The reaction InMe3 → InMe2* + Me* (dissociative adsorption) on bare monoclinic WO3(001) (slab model with a 1.08 nm² lateral cell) was studied in r²SCAN+rVV10 (remark: the saddle covers only a later part of the step), where its transition-state interatomic distance of the In–O bond made in the reaction equals 2.67 Å, its transition-state interatomic distance of the C–W bond made in the reaction equals 2.22 Å, its transition-state interatomic distance of the In–C bond broken in the reaction equals 3.01 Å and its lower-bound estimate of the transition structure's imaginary frequency equals 26 cm-1.